Computed values

At the vdW-DF-cx level, Pt2Al3 (11-20) (P-3m1) (slab thickness = 4.2 Å) (remark: doubtful) shows a DOS within ~0.2 eV of EF of 0.451 states/eV per atom.
According to DFT-PBEsol, orthorhombic ruthenium diboride (100) (slab thickness = 14.3 Å) has a DOS within ~0.2 eV of EF of 0.257 states/eV per atom.
At the DFT-HSE06 level, Zr3NbN3 (001) (Cmcm) (slab thickness = 9.2 Å) shows a DOS within ~0.2 eV of EF of 0.419 states/eV per atom.
At the DFT-HSE06 level, the (10-10) surface of W5Mo3 (R32) (10.2 Å film) shows a DOS within ~0.2 eV of EF of 0.605 states/eV per atom.
At the AM05 level, MgLaAu2Zn2 (10-10) (P-3m1) (slab thickness = 11.6 Å) shows a DOS within ~0.2 eV of EF of 0.644 states/eV per atom.
At the r²SCAN+rVV10 level, WRu5 (10-10) (P-62m) (slab thickness = 12.2 Å) shows a DOS within ~0.2 eV of EF of 1.060 states/eV per atom.
At the DFT-r2SCAN level, Y2Pd6B (R-3m) shows a DOS within ~0.2 eV of EF of 0.391 states/eV per atom.
According to DFT-HSE06, C49 zirconium disilicide has a DOS within ~0.2 eV of EF of 0.181 states/eV per atom.
According to DFT-HSE06, CsBiN (C2/m) has a DOS within ~0.2 eV of EF of 0.422 states/eV per atom.
According to r²SCAN+SOC, TaRh2 (001) (Pnma) (slab thickness = 16.5 Å) has a DOS within ~0.2 eV of EF of 0.495 states/eV per atom.
At the DFT-HSE06 level, MgSc2Mn (110) (P4/mmm) (slab thickness = 6.7 Å) shows a DOS within ~0.2 eV of EF of 0.516 states/eV per atom, a spin polarization P close to the Fermi level of -5.02 % and a largest on-site spin moment of 3.815 μB.
According to DFT-PBEsol, TiIrCuAl (110) (F-43m) (slab thickness = 10.7 Å) has a DOS within ~0.2 eV of EF of 0.702 states/eV per atom.
According to vdW-DF, Sr2IrZn (11-20) (R3m) (slab thickness = 19.5 Å) has a DOS within ~0.2 eV of EF of 0.622 states/eV per atom.
At the DFT-HSE06 level, the (10-10) surface of Zr3PtPd2Al3 (P-62m) (11.9 Å film) shows a DOS within ~0.2 eV of EF of 0.452 states/eV per atom.
At the r²SCAN+rVV10 level, PtNi3Cu2Al4 (11-20) (P3m1) (slab thickness = 6.0 Å) shows a DOS within ~0.2 eV of EF of 0.511 states/eV per atom.
According to r²SCAN+D3(BJ)-ATM+SOC, Sc3SiSe2 (100) (Immm) (slab thickness = 7.6 Å) has a DOS within ~0.2 eV of EF of 0.495 states/eV per atom.
At the DFT-r2SCAN level, SrNi2Ge (10-10) (R-3m) (slab thickness = 9.4 Å) (remark: doubtful) shows a DOS within ~0.2 eV of EF of 0.694 states/eV per atom.
At the DFT-PBEsol level, Ca2IrPdZn (100) (Imm2) (slab thickness = 6.2 Å) (remark: doubtful) shows a DOS within ~0.2 eV of EF of 0.669 states/eV per atom.
According to DFT (LDA), Pt2CuAl (100) (I4/mmm) (slab thickness = 6.0 Å) has a DOS within ~0.2 eV of EF of 0.373 states/eV per atom.
At the DFT-HSE06 level, Ba2IrO3 (010) (Immm) (slab thickness = 6.0 Å) shows a DOS within ~0.2 eV of EF of 0.384 states/eV per atom.
According to DFT-PBEsol, Ca2Pd2Cu (100) (Fdd2) (slab thickness = 7.2 Å) has a DOS within ~0.2 eV of EF of 0.424 states/eV per atom.
According to DFT-PBEsol, a (10-11)-oriented slab of Ta5Nb2Ni6 (ca. 8 Å thick, in the ordered crystal's own setting, outermost Nb sites occupied by Mo) has a DOS within ~0.2 eV of EF of 1.076 states/eV per atom.
At the DFT-PBEsol level, a (101)-oriented slab of TiAg (approx. thickness 14 Å, Cd instead of the outermost Ag) shows a DOS within ~0.2 eV of EF of 0.790 states/eV per atom.
According to DFT-HSE06, Zr3W3N4 (100) (C2) (slab thickness = 3.9 Å) has a DOS within ~0.2 eV of EF of 0.419 states/eV per atom.
At the HISS+SOC level, Ba2SrCa (110) (P4mm) (slab thickness = 13.5 Å) shows a DOS within ~0.2 eV of EF of 1.136 states/eV per atom.
According to OFR2, TiNb2Ru3 (101) (P4/mmm) (slab thickness = 11.6 Å) has a DOS within ~0.2 eV of EF of 0.662 states/eV per atom.
At the DFT-PBEsol level, Ti3Te (111) (Pm-3m) (slab thickness = 7.1 Å) shows a DOS within ~0.2 eV of EF of 1.433 states/eV per atom.
According to HISS, Sr3Zn2Sn4 (010) (C2/m) (slab thickness = 9.3 Å) has a DOS within ~0.2 eV of EF of 0.359 states/eV per atom.
According to BEEF-vdW, TaCo3 (100) (I4/mmm) (slab thickness = 7.2 Å) has a DOS within ~0.2 eV of EF of 1.343 states/eV per atom, a spin polarization P close to the Fermi level of -48.17 % and a largest on-site spin moment of 1.658 μB.
According to DFT-PBEsol, Ta2MoFe (110) (Fm-3m) (slab thickness = 4.4 Å) has a DOS within ~0.2 eV of EF of 1.082 states/eV per atom.
At the r²SCAN+rVV10 level, the (001) surface of CaNiGa2 (Cmcm) (13.8 Å film) shows a DOS within ~0.2 eV of EF of 0.514 states/eV per atom.
At the r²SCAN+rVV10 level, Ta2Nb2CN (P3m1) shows a DOS within ~0.2 eV of EF of 0.377 states/eV per atom.